Ag₂HgSiS₄ [Pmn2₁, No. 31], S vacancy defect, 2a site at x = 0, y = 0.39, z = 0.87, growth conditions giving the lowest defect formation energy
functional: r²SCAN with HSE06 band edges
remark: further charges may be stable
formation energy at the VBM for charge state +2: 0.32 eV
formation energy at the VBM for charge state +1: 1.53 eV
formation energy at the VBM for charge state 0: 1.37 eV

calcium magnesium nitride (CaMg₂N₂) [P3̄m1, No. 164], Ca vacancy defect
functional: r²SCAN with HSE06 band edges
remark: further charges may be stable
FWHM at 300 K of the luminescence from electron capture by a centre of charge -1: 0.45 eV

ordered Zr₀.₅Ti₀.₅O₂ [P2/c, No. 13], Fe dopant on a Zr site, at the chemical potential limit most favorable to the defect
functional: r²SCAN with HSE06 band edges
remark: further charges may be stable
formation energy with the Fermi level at midgap: 1.35 eV

cubic scandium sesquioxide, vacancy–H defect pair (Vac_{O}–Hᵢ)
functional: HSE06
remark: the atom fills the vacancy
net magnetic moment of the defect with charge +1: 0 μB
net magnetic moment of the defect with charge 0: 1 μB

rhombohedral BiAlO₃
functional: r²SCAN
energy above the hull (EAH): 53 meV per atom
cohesive energy of the solid: 5.14 eV/atom
crystal density: 8.47 g cm⁻³
formation energy with SOC: -2.168 eV/atom
measured: density = 8.201 g/cm³ (perovskite, from unit-cell volume)

Mn4GaAl [P-1], (010) surface, ending in Mn over Mn and Al
functional: r²SCAN
vacuum work function: 3.68 eV

hexagonal triberyllium dinitride(112̄0) slab, Be₃N₂-terminated, with Be₃N₂ beneath, from the bulk band edges
functional: r²SCAN
VBM depth below vacuum: 5.70 eV

SrMg₃TiN₄ [I4₁/a, No. 88], Ti vacancy defect
functional: r²SCAN with HSE06 band edges
transition level ε(1-/2-) measured from the VBM: 1.82 eV
transition level ε(1-/2-) measured down from the CBM: 1.78 eV
transition level ε(3-/4-) measured from the VBM: 2.38 eV
transition level ε(3-/4-) measured down from the CBM: 1.21 eV

CuGa₀.₅Fe₀.₅S₂ [I4̄2d, No. 122], random substitutional alloy
functional: r²SCAN
site-averaged size of the atomic-sphere spin moment on iron: 3.41 μB

barium disilicate (BaSi₂O₅) [C2/c, No. 15], C dopant on an O site, crystallographic site 8f, atomic coordinates (0.24, 0.44, 0.78)
functional: r²SCAN with HSE06 band edges
transition level ε(1-/2-) measured from the VBM: 5.13 eV
transition level ε(1-/2-) measured down from the CBM: 1.44 eV

magnesium metaphosphate (MgP₂O₆) [C2/c, No. 15], S dopant on an O site, Wyckoff site 8f, x = 0.08, y = 0.11, z = 0.15, optimal growth conditions for forming this defect
functional: r²SCAN with HSE06 band edges
remark: further charges may be stable
formation energy with the Fermi level at midgap: 0.75 eV

C₂H₄O₆P₂Sn₂(111̄) slab [P2₁/c, No. 14], terminated by Sn (out of SnC), with O, O, a half layer of O, P, HO, Sn, H, H₂PO₂, C (out of SnC) and C beneath, from the bulk band edges
functional: r²SCAN+rVV10
electron affinity (EA): 2.47 eV

Cu4SnP10 [R3m], interstitial H
functional: DD-RSH-CAM
transition level ε(1+/0) measured from the VBM: 0.97 eV
transition level ε(1+/0) measured down from the CBM: 0.01 eV

Lu₂Cu(SO₄)₂(TeO₃)₂(011̄) slab [P1̄, No. 2], O-terminated, with O, a half layer of S, O, O and Lu beneath, from the bulk band edges
functional: r²SCAN
VBM depth below vacuum: 8.76 eV

HfNbSe₄ [C2/m, No. 12]
functional: r²SCAN+rVV10
exfoliation energy: 21.9 meV/Å^2
E_exf: 83 meV per atom
E_exf (lower-energy stacking): 22.1 meV/Å^2
monolayer density of states at the Fermi level: 0.39 per eV per atom
work function W of the 2D sheet: 5.16 eV

dolomite calcium magnesium dicarbonate, interstitial Mg, at the chemical potential limit most favorable to the defect
functional: r²SCAN with HSE06 band edges
remark: further charges may be stable
formation energy at the VBM for charge state +2: -2.38 eV
formation energy at the VBM for charge state +1: 1.16 eV
formation energy at the VBM for charge state 0: 5.82 eV

Ba₂CaOsO₆(110) slab [Fm3̄m, No. 225], terminated by 2 O, with Ba₂CaOsO₂ beneath
functional: r²SCAN
outward displacement of the outermost O atoms relative to the slab centre: -0.22 Å

zinc-blende indium monophosphide, C–C defect pair (C_{P}–C_{P})
functional: r²SCAN
transition level ε(2+/2-) measured from the VBM: 0.51 eV

TlPrMo2O8 [P4/nnc], (201) surface, ending in O (out of Mo2O2) over O, half a plane of Mo2O2, O, TlPrO2, O, O, Mo2O (out of Mo2O2) and O
functional: r²SCAN
remark: 4f levels left out
directionally averaged tensile surface stress: 0.9 N/m

ordered In₀.₇₅Al₀.₂₅Sb(101) slab [I4̄2m, No. 121], In-terminated, with Sb beneath, from the bulk band edges
functional: r²SCAN+rVV10
electron affinity (EA): 4.23 eV

RbTmP4O12 [P21/c], Tm on Rb's site, in the growth that favours it most
functional: r²SCAN with HSE06 band edges
remark: further charges may be stable
formation energy at the VBM for charge state +2: -4.49 eV
formation energy at the VBM for charge state +1: 0.35 eV
formation energy at the VBM for charge state 0: 7.78 eV

ordered Mg₀.₅Cd₀.₅SiP₂ [I4̄, No. 82], Al dopant on a Si site, 2d position, fractional coordinates 0, 0.5, 0.75
functional: r²SCAN with HSE06 band edges
remark: further charges may be stable
transition level ε(1+/1-) measured from the VBM: 0.29 eV
transition level ε(1+/1-) measured down from the CBM: 1.82 eV

antiperovskite Sr3SnO [Pm-3m], B on Sn's site
functional: r²SCAN+rVV10 with HSE06 band edges
no. of unpaired electrons for defect charge 0: 1
no. of unpaired electrons for defect charge -1: 0.00

cubic CsGeBr3 [Pm-3m], (221) surface, ending in CsBr over GeBr2, from the bulk band edges
functional: r²SCAN+rVV10
electron affinity (EA): 3.31 eV